First-principles data

At the ωB97M-V//ωB97X-D3(BJ) level, the gas-phase dissociation ZnEt2(NMe3)⁺ → ZnEt(NMe3)⁺ + C2H5 (remark: not checked against measurements) shows an energy change on dissociation at 0 K of 0.54 eV.